Calculated properties

Y2CBr2 (R-3m, rhombohedral)
functional: r²SCAN+D3(BJ)
m_e*: 0.55 m0

Zn2PbMnO6 (R3, rhombohedral)
functional: HLE16
m_e*: 1.33 m0

Ge2SeTe (R3m)
functional: vdW-DF3-opt2
m_e*: 0.29 m0

Cs8AgAuBr6 (Immm)
functional: r²SCAN
m_e*: 0.62 m0